Simulation summary

compound, system, theory, remark, result
the reaction CH3* → CH2* + H* on Ir(211) precovered with 8.2 CH3 per nm², 1.09 nm² cell, harmonic transition-state theory on rev-vdW-DF2, "this method missed its lab check on clean surfaces' barriers; the barrier may be too high, as the path starts above the reactants' lowest state", log10 of the forward rate constant in s⁻¹ (200 °C) 8.3; log10 of the forward rate constant in s⁻¹ (300 °C) 9.1; log10 of the forward rate constant in s⁻¹ (400 °C) 9.7
"transfer of one iodine atom from CH3CH2I* to the surface, leaving C2H5*, on Rh(111) initially covered with 1.9 EtCp groups/nm²", A = 1.57 nm², harmonic transition-state theory on optB88-vdW//rev-vdW-DF2, the same calculation in rev-vdW-DF2 missed its lab check on clean surfaces' barriers, "log10 of the forward rate constant in s⁻¹ (200 °C) 10.0; log10 of the forward rate constant in s⁻¹ (300 °C) 10.6; log10 of the forward rate constant in s⁻¹ (400 °C) 11.0; log10 of the backward rate constant in s⁻¹ (300 °C, per site at unit coverages) 0.0"
reaction Cu(hfac)(vtms)* → Cu(CF3C(O)CC(CF3)O)(vtms)* + H* on Al-terminated θ-CuAl2(001) precovered with 5.5 C2H5 per nm², "1.83 nm² cell, hfac: hexafluoroacetylacetonate, vtms: vinyltrimethylsilane, SiC5H12", harmonic transition-state theory on optB88-vdW//rev-vdW-DF2, "the same calculation in rev-vdW-DF2 missed its lab check on clean surfaces' barriers; the surface itself rearranges; it may split as it lands; the layer rearranges into a higher form than its reference, and a lower one may exist; may be too fast, as any rise to the separated fragments isn't counted", log10 of the forward rate constant in s⁻¹ (200 °C) -21.9; log10 of the forward rate constant in s⁻¹ (300 °C) -16.2; log10 of the forward rate constant in s⁻¹ (400 °C) -12.2
reaction Mo(CH2CHCH2)Cp(CO)2* → Mo(CH2CHCH2)(CO)2* + (Cp)* on Mo(111), -, harmonic transition-state theory on r2SCAN+rVV10//rev-vdW-DF2, "the same calculation in rev-vdW-DF2 missed its lab check on barriers; the barrier may be far too high, as the path may not begin at the reactant's lowest pose; only an estimate, as no saddle converged", "log10 of the forward rate constant in s⁻¹ (200 °C) -0.9; log10 of the forward rate constant in s⁻¹ (300 °C) 1.7; log10 of the forward rate constant in s⁻¹ (400 °C) 3.6; log10 of the backward rate constant in s⁻¹ (300 °C, per site at unit coverages) -8.3; log10 of the reaction probability per collision from the gas (300 °C) 0.0"
the reaction Al(CH3CH(CH2)CH3)(Me-amd)* → Al(CH3CH(CH2)CH3)* + Me-amd* on Al/Ru-terminated RuAl(110), "Me-amd: N,N'-dimethylacetamidinate", harmonic transition-state theory on rev-vdW-DF2, this method missed its lab check on barriers, "log10 of the forward rate constant in s⁻¹ (200 °C) 8.9; log10 of the forward rate constant in s⁻¹ (300 °C) 9.4; log10 of the forward rate constant in s⁻¹ (400 °C) 9.8; log10 of the backward rate constant in s⁻¹ (300 °C, per site at unit coverages) 10.6"
reaction Hf(CH3O)(MeCp)2(CH3)(NH3)* → Hf(CH3O)(MeCp)2(CH3)(NH2)* + H* on Hf/N-terminated HfN(100), -, harmonic transition-state theory on optB88-vdW//rev-vdW-DF2, "the same calculation in rev-vdW-DF2 missed its lab check on barriers; the barrier may be too low, as DFT didn't follow the whole path; the barrier may be far too high, as the path may not begin at the reactant's lowest pose", "log10 of the forward rate constant in s⁻¹ (200 °C) -7.9; log10 of the forward rate constant in s⁻¹ (300 °C) -4.1; log10 of the forward rate constant in s⁻¹ (400 °C) -1.5; log10 of the backward rate constant in s⁻¹ (300 °C, per site at unit coverages) -7.2"
reaction Ru(CH3)Cp(CO)2* → Ru(CH3)Cp(CO)* + CO* on Ru(0001) precovered with 10.1 H per nm², A = 1.59 nm², harmonic transition-state theory on r2SCAN+rVV10//rev-vdW-DF2, "the same calculation in rev-vdW-DF2 missed its lab check on clean surfaces' barriers; the search may have missed a lower arrangement of the layer; may be too fast, as any rise to the separated fragments isn't counted", "log10 of the forward rate constant in s⁻¹ (200 °C) 10.4; log10 of the forward rate constant in s⁻¹ (300 °C) 10.9; log10 of the forward rate constant in s⁻¹ (400 °C) 11.2; log10 of the reaction probability per collision from the gas (300 °C, if the layer doesn't block it) 0.0"
the reaction Zr(CH3O)(MeCp)2* → Zr(MeCp)2* + CH3O* on Al-terminated D023-ZrAl3(110), -, harmonic transition-state theory on RPBE//rev-vdW-DF2, "the barrier may be far too high, as the path may not begin at the reactant's lowest pose", "log10 of the forward rate constant in s⁻¹ (200 °C) -2.1; log10 of the forward rate constant in s⁻¹ (300 °C) 0.7; log10 of the forward rate constant in s⁻¹ (400 °C) 2.6; log10 of the backward rate constant in s⁻¹ (300 °C, per site at unit coverages) 1.7"
the reaction SiI3* → SiI2* + I* on Mo/Si-terminated tetragonal MoSi2(110), -, harmonic transition-state theory on rev-vdW-DF2, this method missed its lab check on barriers, "log10 of the forward rate constant in s⁻¹ (200 °C) 10.0; log10 of the forward rate constant in s⁻¹ (300 °C) 10.5; log10 of the forward rate constant in s⁻¹ (400 °C) 10.9; log10 of the backward rate constant in s⁻¹ (300 °C, per site at unit coverages) 7.8"
reaction Co(iPr-amd)2* → Co(iPr-amd)* + iPr-amd* on Co/Si-terminated CoSi(100) precovered with 10.2 H per nm², "1.56 nm² cell, iPr-amd: N,N'-diisopropylacetamidinate", harmonic transition-state theory on r2SCAN+rVV10//rev-vdW-DF2, "the same calculation in rev-vdW-DF2 missed its lab check on clean surfaces' barriers; the energy of spin polarization is rev-vdW-DF2's; close to its periodic image, so may depend on the cell's size; only an estimate, as no saddle converged; the slab's lower magnetic state isn't used; may be too fast, as any rise to the separated fragments isn't counted; may be bound too weakly, as this method favours another spin", log10 of the forward rate constant in s⁻¹ (200 °C) 12.0; log10 of the forward rate constant in s⁻¹ (300 °C) 12.3; log10 of the forward rate constant in s⁻¹ (400 °C) 12.5
reaction Ni(EtCp)2* → Ni(EtCp)* + (EtCp)* on Al/Ni-terminated NiAl(110) precovered with 7.3 CH3 per nm², A = 1.64 nm², harmonic transition-state theory on rev-vdW-DF2, "this method missed its lab check on clean surfaces' barriers; the barrier may be too high, as the path starts above the reactants' lowest state; a lower path, on which other bonds change too, may exist; may be too fast, as any rise to the separated fragments isn't counted", "log10 of the forward rate constant in s⁻¹ (200 °C) -14.1; log10 of the forward rate constant in s⁻¹ (300 °C) -9.5; log10 of the forward rate constant in s⁻¹ (400 °C) -6.2; log10 of the reaction probability per collision from the gas (300 °C, if the layer doesn't block it) -22.2"
reaction Ni(tmeda)* → Ni* + tmeda* on Al-terminated Ni2Al3(10-11), tmeda: tetramethylethylenediamine, harmonic transition-state theory on rev-vdW-DF2, this method missed its lab check on barriers; the surface itself rearranges, "log10 of the forward rate constant in s⁻¹ (200 °C) -1.3; log10 of the forward rate constant in s⁻¹ (300 °C) 1.1; log10 of the forward rate constant in s⁻¹ (400 °C) 2.8; log10 of the backward rate constant in s⁻¹ (300 °C, per site at unit coverages) 3.7"
the reaction cyclo[CH2CH2CH2CH2CH2CH2]* → cyclo[CH2CH2CH2CH2CH2CH]* + H* on Si-terminated C49-TiSi2(021) (axes a < c < b), -, harmonic transition-state theory on rev-vdW-DF2, this method missed its lab check on barriers, "log10 of the forward rate constant in s⁻¹ (200 °C) -0.9; log10 of the forward rate constant in s⁻¹ (300 °C) 1.5; log10 of the forward rate constant in s⁻¹ (400 °C) 3.2; log10 of the backward rate constant in s⁻¹ (300 °C, per site at unit coverages) -1.9; log10 of the reaction probability per collision from the gas (300 °C) -10.5"